With DD-PBE0, we obtain for N occupying the oxygen site in underdense a-InGaZnO4 (ρ = 4.75 g cm⁻³) (O site with bonds of 1.88 Å to Ga, 2.01 Å to Zn, and 2.26 and 2.45 Å to In before substitution) (remark: a learned potential made the glass; not checked against measurements, and a related check on crystals missed; a single hole may be bound too weakly; one site in one model) a transition level below conduction band (+1/0) of 1.06 eV, a transition level below conduction band (0/-1) of 1.61 eV, a transition level above valence band (+1/0) of 3.04 eV and a transition level above valence band (0/-1) of 2.49 eV.